Simulation summary

As vacancy with added H near the Al2O3/As-terminated In0.5Ga0.5As(001) interface, top interface Al2O3/In0.5Ga0.5As(001) with As termination, no. 1, 1.1 Å on the In0.5Ga0.5As side
functional: TASK
remark: one site in one model; shallow levels aren't counted
q(E_F = E_VBM), In0.5Ga0.5As: 2 e
stable charge state for the Fermi level at the In0.5Ga0.5As conduction band minimum: 1 e